DFT results

famatinite-type Cu3AsSe4(102) by r2SCAN => surface energy 0.29 J/m2
Mg2Cd15Al2Si6O32 (P-1) by r2SCAN => volume 12.9 Å³/atom
GaTiV2N2 (P6_3/mmc), compare: mixture by RPBE => volume in RPBE 11.23 Å³ per atom, formation energy in RPBE -0.953 eV per atom, largest moment on an atom in RPBE 0.00 μB
HfNb3In10 (Amm2) by r2SCAN => bulk modulus 95 GPa
TiPd2Be (Fm-3m) by r2SCAN => magnetic moment 0.00 μB/atom
Rh2TiAl (I4/mmm) by r2SCAN => volume 14.0 Å³/atom
AgAu2Sc2InO6 (C2/m) by r2SCAN => density 7.87 g/cm³, energy above competing phases 10 meV/atom, cohesive energy 5.15 eV/atom
Mg5Rh4Hg2 (I4/mmm) by r2SCAN => shear modulus 32 GPa, Young's modulus 87 GPa
Hf2C(211) (Fd-3m) by r2SCAN => surface energy 2.63 J/m2
Pb2Ac2O7 (Imma) by r2SCAN+rVV10 => shear modulus 57 GPa, Young's modulus 151 GPa
TiPd8 (I4/mmm) by r2SCAN => shear modulus 60 GPa, Young's modulus 163 GPa
Cs6CaV2O8Te (P-3m1) by an optimally tuned hybrid (PBE-based) => tuned share of exact exchange at short range 44.8 %, spread of the Wannier function that it's tuned on 3.91 Å²